Calculated properties

* melt-quenched amorphous InGaZnO4 (quench rate 270 K/ps), O atom (bonded to 1 In, 1 Ga and 1 Zn; 3.19 Å from the defect) at interstitial H (charge +1; as a hydroxyl; nearest metals Ga at 2.5 Å, Zn at 2.5 Å, Ga at 2.7 Å, Ga at 3.4 Å and In at 3.4 Å): HSE06 on r2SCAN geometries (remark: such values missed their lab check; a learned potential made the glass) ¹⁷O QCC (C_Q) 5.50 MHz